Task: estimate the HSEsol result for MgCd16Zn7Se16S8 [Pm].
Answer: atomic volume 24.9 Å³/atom

Task: estimate the r²SCAN result for the (100) face of Nd2ScSi2 [P4/mbm].
Answer: surface formation energy 1.28 J/m²